First-principles data

triclinic SrHfV2O8 (space group P-1, no. 2), temperature: 300 by r2SCAN+U -> lattice thermal conductivity along the most conductive direction at 300 K (BTE, r2SCAN+U) 3.12 W/m-K, orientation-averaged κph at 300 K with all elements monoisotopic (Boltzmann transport, r2SCAN with a Hubbard U correction) 2.57 W/m-K, four-phonon contribution to the total scattering rate of heat-carrying phonons at 300 K (BTE, r2SCAN+U) 4.1 %, thermal-conductivity-weighted median phonon mean free path Λ50 at 300 K (Boltzmann transport, r2SCAN with Hubbard U) 27.6 nm, r2SCAN+U phonon thermal conductivity in the a direction at 300 K from Boltzmann transport theory 3.11 W/m-K, κ_lat,b (300 K, BTE, r²SCAN+U) 2.59 W/m-K
rhombohedral MgNiO2 (space group R-3m, no. 166), temperature: 300, grain: 20 by r2SCAN+U (remark: without scattering by spins) -> lattice thermal conductivity along the most conductive direction at 300 K (BTE, r2SCAN+U) 27.36 W/m-K, orientation-averaged κph at 300 K with all elements monoisotopic (Boltzmann transport, r2SCAN with a Hubbard U correction) 27.37 W/m-K, r2SCAN+U phonon thermal conductivity in the a direction at 300 K from Boltzmann transport theory 27.36 W/m-K, κ_lat,b (300 K, BTE, r²SCAN+U) 27.36 W/m-K, κL along c at 300 K (r2SCAN+U, phonon BTE) 22.69 W/m-K
tetragonal Zn3MnO4 (space group I-42m, no. 121), temperature: 300 by r2SCAN+U (remark: without scattering by spins) -> lattice thermal conductivity along the most conductive direction at 300 K (BTE, r2SCAN+U) 33.90 W/m-K, orientation-averaged κph at 300 K with all elements monoisotopic (Boltzmann transport, r2SCAN with a Hubbard U correction) 35.64 W/m-K, r2SCAN+U phonon thermal conductivity in the a direction at 300 K from Boltzmann transport theory 33.90 W/m-K, κ_lat,b (300 K, BTE, r²SCAN+U) 33.90 W/m-K, κL along c at 300 K (r2SCAN+U, phonon BTE) 32.23 W/m-K
hexagonal CuRhO2 (space group P63/mmc, no. 194), temperature: 300 by r2SCAN+U -> lattice thermal conductivity along the most conductive direction at 300 K (BTE, r2SCAN+U) 78.65 W/m-K, orientation-averaged κph at 300 K with all elements monoisotopic (Boltzmann transport, r2SCAN with a Hubbard U correction) 80.60 W/m-K, four-phonon contribution to the total scattering rate of heat-carrying phonons at 300 K (BTE, r2SCAN+U) 15.6 %, thermal-conductivity-weighted median phonon mean free path Λ50 at 300 K (Boltzmann transport, r2SCAN with Hubbard U) 97.8 nm, r2SCAN+U phonon thermal conductivity in the a direction at 300 K from Boltzmann transport theory 78.27 W/m-K, κ_lat,b (300 K, BTE, r²SCAN+U) 78.27 W/m-K
hexagonal GaMoO3 (space group P63/mmc, no. 194), temperature: 300, grain: 20 by r2SCAN+U (remark: without scattering by spins) -> lattice thermal conductivity along the most conductive direction at 300 K (BTE, r2SCAN+U) 54.18 W/m-K, orientation-averaged κph at 300 K with all elements monoisotopic (Boltzmann transport, r2SCAN with a Hubbard U correction) 53.39 W/m-K, r2SCAN+U phonon thermal conductivity in the a direction at 300 K from Boltzmann transport theory 54.18 W/m-K, κ_lat,b (300 K, BTE, r²SCAN+U) 54.18 W/m-K, κL along c at 300 K (r2SCAN+U, phonon BTE) 44.22 W/m-K
tetragonal CuBeO2 (space group P42/mmc, no. 131), temperature: 300 by r2SCAN+U (remark: without scattering by spins) -> lattice thermal conductivity along the most conductive direction at 300 K (BTE, r2SCAN+U) 84.05 W/m-K, orientation-averaged κph at 300 K with all elements monoisotopic (Boltzmann transport, r2SCAN with a Hubbard U correction) 74.39 W/m-K, r2SCAN+U phonon thermal conductivity in the a direction at 300 K from Boltzmann transport theory 84.05 W/m-K, κ_lat,b (300 K, BTE, r²SCAN+U) 84.05 W/m-K, κL along c at 300 K (r2SCAN+U, phonon BTE) 44.70 W/m-K
rhombohedral FeAuO2 (space group R-3m, no. 166), temperature: 300, grain: 50 by r2SCAN+U (remark: without scattering by spins) -> lattice thermal conductivity along the most conductive direction at 300 K (BTE, r2SCAN+U) 31.62 W/m-K, orientation-averaged κph at 300 K with all elements monoisotopic (Boltzmann transport, r2SCAN with a Hubbard U correction) 21.75 W/m-K, r2SCAN+U phonon thermal conductivity in the a direction at 300 K from Boltzmann transport theory 16.75 W/m-K, κ_lat,b (300 K, BTE, r²SCAN+U) 16.75 W/m-K, κL along c at 300 K (r2SCAN+U, phonon BTE) 31.62 W/m-K
rhombohedral Ni5O8 (space group R-3m, no. 166), temperature: 300 by r2SCAN+U (remark: without scattering by spins) -> lattice thermal conductivity along the most conductive direction at 300 K (BTE, r2SCAN+U) 38.60 W/m-K, orientation-averaged κph at 300 K with all elements monoisotopic (Boltzmann transport, r2SCAN with a Hubbard U correction) 31.08 W/m-K, r2SCAN+U phonon thermal conductivity in the a direction at 300 K from Boltzmann transport theory 38.60 W/m-K, κ_lat,b (300 K, BTE, r²SCAN+U) 38.60 W/m-K, κL along c at 300 K (r2SCAN+U, phonon BTE) 12.68 W/m-K
Ba2CuWO6 (space group I4/mmm), temperature: 300 by r2SCAN+U (remark: without scattering by spins) -> lattice thermal conductivity along the most conductive direction at 300 K (BTE, r2SCAN+U) 5.89 W/m-K, orientation-averaged κph at 300 K with all elements monoisotopic (Boltzmann transport, r2SCAN with a Hubbard U correction) 5.06 W/m-K, r2SCAN+U phonon thermal conductivity in the a direction at 300 K from Boltzmann transport theory 5.89 W/m-K, κ_lat,b (300 K, BTE, r²SCAN+U) 5.89 W/m-K, κL along c at 300 K (r2SCAN+U, phonon BTE) 3.35 W/m-K
orthorhombic VF2 (space group Pmn21, no. 31), temperature: 300 by r2SCAN+U (remark: without scattering by spins) -> lattice thermal conductivity along the most conductive direction at 300 K (BTE, r2SCAN+U) 14.46 W/m-K, orientation-averaged κph at 300 K with all elements monoisotopic (Boltzmann transport, r2SCAN with a Hubbard U correction) 7.60 W/m-K, r2SCAN+U phonon thermal conductivity in the a direction at 300 K from Boltzmann transport theory 14.46 W/m-K, κ_lat,b (300 K, BTE, r²SCAN+U) 3.07 W/m-K, κL along c at 300 K (r2SCAN+U, phonon BTE) 5.24 W/m-K
hexagonal Cs4Cu6O5 (space group P-62c, no. 190), temperature: 300 by r2SCAN+U -> lattice thermal conductivity along the most conductive direction at 300 K (BTE, r2SCAN+U) 0.43 W/m-K, orientation-averaged κph at 300 K with all elements monoisotopic (Boltzmann transport, r2SCAN with a Hubbard U correction) 0.35 W/m-K, four-phonon contribution to the total scattering rate of heat-carrying phonons at 300 K (BTE, r2SCAN+U) 24.9 %, thermal-conductivity-weighted median phonon mean free path Λ50 at 300 K (Boltzmann transport, r2SCAN with Hubbard U) 1.6 nm, r2SCAN+U phonon thermal conductivity in the a direction at 300 K from Boltzmann transport theory 0.31 W/m-K, κ_lat,b (300 K, BTE, r²SCAN+U) 0.31 W/m-K
Lu2MoO6 (space group C2/c), temperature: 300 by r2SCAN+U -> lattice thermal conductivity along the most conductive direction at 300 K (BTE, r2SCAN+U) 3.29 W/m-K, orientation-averaged κph at 300 K with all elements monoisotopic (Boltzmann transport, r2SCAN with a Hubbard U correction) 2.73 W/m-K, four-phonon contribution to the total scattering rate of heat-carrying phonons at 300 K (BTE, r2SCAN+U) 7.2 %, thermal-conductivity-weighted median phonon mean free path Λ50 at 300 K (Boltzmann transport, r2SCAN with Hubbard U) 20.8 nm, r2SCAN+U phonon thermal conductivity in the a direction at 300 K from Boltzmann transport theory 2.55 W/m-K, κ_lat,b (300 K, BTE, r²SCAN+U) 2.36 W/m-K
LaTi(BO3)2 (space group P21/m), temperature: 300 by r2SCAN+U (remark: without scattering by spins) -> lattice thermal conductivity along the most conductive direction at 300 K (BTE, r2SCAN+U) 3.80 W/m-K, orientation-averaged κph at 300 K with all elements monoisotopic (Boltzmann transport, r2SCAN with a Hubbard U correction) 3.57 W/m-K, r2SCAN+U phonon thermal conductivity in the a direction at 300 K from Boltzmann transport theory 3.34 W/m-K, κ_lat,b (300 K, BTE, r²SCAN+U) 3.80 W/m-K, κL along c at 300 K (r2SCAN+U, phonon BTE) 3.37 W/m-K
orthorhombic Fe2OF3 (space group Amm2, no. 38), temperature: 300, grain: 50 by r2SCAN+U (remark: without scattering by spins) -> lattice thermal conductivity along the most conductive direction at 300 K (BTE, r2SCAN+U) 7.96 W/m-K, orientation-averaged κph at 300 K with all elements monoisotopic (Boltzmann transport, r2SCAN with a Hubbard U correction) 6.48 W/m-K, r2SCAN+U phonon thermal conductivity in the a direction at 300 K from Boltzmann transport theory 7.96 W/m-K, κ_lat,b (300 K, BTE, r²SCAN+U) 5.67 W/m-K, κL along c at 300 K (r2SCAN+U, phonon BTE) 5.77 W/m-K
MnAlAsO6 (space group P312), temperature: 300 by r2SCAN+U (remark: without scattering by spins) -> lattice thermal conductivity along the most conductive direction at 300 K (BTE, r2SCAN+U) 23.78 W/m-K, orientation-averaged κph at 300 K with all elements monoisotopic (Boltzmann transport, r2SCAN with a Hubbard U correction) 21.45 W/m-K, r2SCAN+U phonon thermal conductivity in the a direction at 300 K from Boltzmann transport theory 23.78 W/m-K, κ_lat,b (300 K, BTE, r²SCAN+U) 23.78 W/m-K, κL along c at 300 K (r2SCAN+U, phonon BTE) 16.74 W/m-K
langbeinite-type Cs2Ni2Mo3O12, temperature: 300 by r2SCAN+U (remark: without scattering by spins) -> lattice thermal conductivity along the most conductive direction at 300 K (BTE, r2SCAN+U) 0.93 W/m-K, orientation-averaged κph at 300 K with all elements monoisotopic (Boltzmann transport, r2SCAN with a Hubbard U correction) 0.94 W/m-K, r2SCAN+U phonon thermal conductivity in the a direction at 300 K from Boltzmann transport theory 0.93 W/m-K, κ_lat,b (300 K, BTE, r²SCAN+U) 0.93 W/m-K, κL along c at 300 K (r2SCAN+U, phonon BTE) 0.93 W/m-K